First-principles data

r2SCAN run on cubic BN (F-43m) containing 1.3×10²¹ cm⁻³ substitutional Ge on N sites (1.56% site fraction), periodic array of neutral dopants, at the undoped r2SCAN lattice, site symmetry 3m, no spin-orbit coupling (remark: not checked against measurements; another form is close in energy, and other methods may prefer it) finished: calculated average energy above EV of the second-lowest majority-spin defect band in the gap = 1.74 eV, calculated E_min − E_VBM of the second-lowest majority-spin impurity band in the gap = 1.60 eV, calculated upper edge of the second-lowest majority-spin in-gap impurity band relative to the VBM = 1.94 eV, occupation fraction of the 2nd-lowest majority-spin gap-state band = 100 %, Ge site projection of the second-lowest spin-majority in-gap defect band = 33 %, projection of the second-lowest majority-spin in-gap impurity band onto the atoms adjacent to Ge = 27 %
LAK on r²SCAN geometries run on BAs (F-43m) with O on 3.12% of the As sites (1.1×10²¹ cm⁻³), periodic array of neutral dopants, at the undoped r2SCAN lattice, site symmetry mm2, no spin-orbit coupling (remark: not checked against measurements; another form is close in energy, and other methods may prefer it) finished: calculated average energy above EV of the second-lowest majority-spin defect band in the gap = 0.84 eV, calculated E_min − E_VBM of the second-lowest majority-spin impurity band in the gap = 0.67 eV, calculated upper edge of the second-lowest majority-spin in-gap impurity band relative to the VBM = 1.03 eV, occupation fraction of the 2nd-lowest majority-spin gap-state band = 0.0 %, O site projection of the second-lowest spin-majority in-gap defect band = 4 %, projection of the second-lowest majority-spin in-gap impurity band onto the atoms adjacent to O = 52 %
TASK on r²SCAN geometries run on β-Ga2O3 (C2/m) with Re on 8.33% of the Ga sites (3.2×10²¹ cm⁻³), periodic array of neutral dopants, site beside 6 O, at the undoped r2SCAN lattice, no spin-orbit coupling (remark: not checked against measurements) finished: calculated average energy above EV of the second-lowest majority-spin defect band in the gap = 3.27 eV, calculated E_min − E_VBM of the second-lowest majority-spin impurity band in the gap = 3.14 eV, calculated upper edge of the second-lowest majority-spin in-gap impurity band relative to the VBM = 3.37 eV, occupation fraction of the 2nd-lowest majority-spin gap-state band = 100 %, Re site projection of the second-lowest spin-majority in-gap defect band = 82 %, projection of the second-lowest majority-spin in-gap impurity band onto the atoms adjacent to Re = 10 %